Simulation summary

Within DFT (LDA), the (010) face of intermetallic TiTaW₂ in Cmm2 (t_film = 9.0 Å) is found to have a work function φ of 4.96 eV. Within PBE+D3(BJ), a 2D slab of Pt₃Se₄Te₂ in P3m1 (layer number N = 1) (remark: doubtful) is found to have a work function φ of 4.73 eV. A (110) film of TaTe4 (about 9 Å thick, with Se for the outermost Te) was studied in DFT-PBEsol, where its work function φ equals 4.23 eV. Within DFT-r2SCAN, the (110) face of titanium nitride (TiN) (t_film = 5.9 Å) is found to have a work function φ of 3.14 eV. As measured, TiN (Fm-3m) has a work function of 3.74 eV.